We ran r2SCAN+SOC on Ba2UMnS6 [Fm-3m] (uniaxial [110] strain of +0.5%) and found that its net spin moment is 0.49 Bohr magnetons per atom.